gas-phase dipolar dissociation e⁻ + PH2(CF3) → PH2⁻ + CF3⁺ + e⁻ by PBE0-D3(BJ)//ωB97X-D3(BJ) (remark: not checked against measurements) => thermodynamic threshold (T = 0 K) 10.86 eV
C (carbon) [Fd-3m, cubic], intrinsic stacking fault (ISF) on (111), ε⊥ = −3% (tension positive), energies as enthalpies at the resulting constant normal stress by r2SCAN (remark: not checked against measurements) => fault energy per unit area 548 mJ/m²
structurally rearranged amorphous SiO2 carrying free OH groups after adsorbing 2.8 HF molecules per square nanometer, 1.45 nm² supercell by rev-vdW-DF2//r2SCAN+rVV10 (remark: a rebuilt layer, which a real surface needn't reach; one patch of a glass that a learned potential made) => vacuum level shift relative to the unmodified surface, referenced to the electrostatic potential deep in the slab 0.31 eV
amorphous mixed oxide of indium, gallium and zinc in the atomic proportions 2:1:3, O atom (bonded to 3 In and 1 Zn; 3.70 Å from the defect) at interstitial H (charge -1; as a hydroxyl; nearest metals Zn at 2.3 Å, Zn at 2.4 Å, Zn at 2.5 Å, In at 2.5 Å and Zn at 2.7 Å) by HSE06 on r2SCAN geometries (remark: such values missed their lab check; a learned potential made the glass; it may ionize in a larger cell; metals trap two of the electrons, and in HSE06 such forms are almost never as stable as charge +1; includes a lasting rearrangement of the glass) => ¹⁷O quadrupole coupling C_Q (eQV_zz/h) 1.50 MHz
cubic Y2O3 [Ia-3], F on O's site next to F on O's site, in its lowest form at each charge by HSE06 (remark: the pair may not be bound; its two charges lie on unlike sites or axes; not checked against measurements) => (+2/0) charge transition level above the VBM at -1.5% hydrostatic volume change 4.726 eV, (+2/0) charge transition level above the VBM at +1.5% hydrostatic volume change 4.690 eV, thermodynamic transition level +2/0 above the valence band edge for -2% biaxial strain on (001), in the most stable defect orientation 4.710 eV, thermodynamic transition level +2/0 above the valence band edge for +2% biaxial strain on (001), in the most stable defect orientation 4.638 eV, ε(+2/0) − E_VBM for the lowest-energy orientation under [110] uniaxial stress at -1% strain 4.707 eV, ε(+2/0) − E_VBM for the lowest-energy orientation under [110] uniaxial stress at +1% strain 4.694 eV
amorphous oxide of In and Ga in the atomic ratio 3:1, O atom (bonded to 1 In and 2 Ga; 2.98 Å from the defect) at an O vacancy (charge +2; the missing O was bonded to 1 In and 2 Ga; nearest metals Ga at 2.0 Å, Ga at 2.1 Å, In at 2.2 Å, Ga at 3.2 Å and In at 3.2 Å) by LAK on r2SCAN geometries (remark: such values missed their lab check; a learned potential made the glass; the sign means little, as η is near 1) => ¹⁷O quadrupole coupling C_Q (eQV_zz/h) 4.29 MHz
neutral Os atom interacting with a neutral Pb atom in vacuum, pair energy minus the sum of the isolated-atom energies, lowest state found by scalar-relativistic LDA (remark: not checked against measurements) => V(r = 1 Å) 357.8 eV, V(r = 1.1 Å) 227.5 eV
sinoite (disilicon dinitride oxide), Ru_Si center by HSE06 (remark: a further charge may be stable; the carriers may be the host's own; a charge may not be stable) => lowest stable net charge -4 e
the gas-phase dissociative ionization e⁻ + Si2H6 → Si2H5 + H⁺ + 2 e⁻ by ωB97M-V//ωB97X-D3(BJ) (remark: not checked against measurements) => thermodynamic threshold (T = 0 K) 17.25 eV
gas-phase ion-pair formation e⁻ + CuCl(thf) → CuCl⁻ + THF⁺ + e⁻, thf: tetrahydrofuran by r2SCAN-D4//ωB97X-D3(BJ) (remark: not checked against measurements) => thermodynamic threshold (T = 0 K) 8.96 eV
gas-phase reaction In(NEt2) → InH + EtN=CHMe by PBE0-D3(BJ) (remark: not checked against measurements) => ΔH(298 K) of reaction 137.8 kJ mol⁻¹, ΔrS(298 K, 1 bar) 162 J/(mol K)
a Si dangling bond (backed by two N and one O) near the interface of Si4O5N2 on Si(001), 4.1 Å into the amorphous Si4O5N2 from interface 1, total charge 0, reaction: Si-H + H2O → Si-OH + H2 by RPBE (remark: one path at one site in one model; an end point may not be fully relaxed; not checked against measurements) => total-energy change from initial to final state -2.10 eV
I-atom loss on electron ionization of gaseous SiHFI (products: SiHF⁺ + I + 2 e⁻) by ωB97M-V//ωB97X-D3(BJ) (remark: not checked against measurements) => thermodynamic threshold (T = 0 K) 11.14 eV
gas-phase reaction HfCl3(OEt) → HfCl3 + OEt by a collision-limit estimate on r2SCAN-D4//PBE0-D3(BJ) (remark: not checked against measurements) => log10 of the upper-bound first-order rate constant (s⁻¹) in the high-pressure limit at 200 °C -35.3, log10 of the upper-bound first-order rate constant (s⁻¹) in the high-pressure limit at 300 °C -25.8, log10 of the upper-bound first-order rate constant (s⁻¹) in the high-pressure limit at 400 °C -19.1
Ir(CH2CHCH2)2(CH2CHCH) on the Si-terminated IrSi(011) surface (axes b < a < c) by r2SCAN+rVV10//rev-vdW-DF2 (remark: the same calculation in rev-vdW-DF2 missed its lab check) => formation energy referenced to solid Ir and gas-phase CH4 and H2 8.33 eV
Se(NCO)⁺ + NCO⁻ channel in the electron-impact ion-pair dissociation of gas-phase Se(NCO)2 by PBE0-D3(BJ)//ωB97X-D3(BJ) (remark: not checked against measurements) => thermodynamic threshold (T = 0 K) 8.05 eV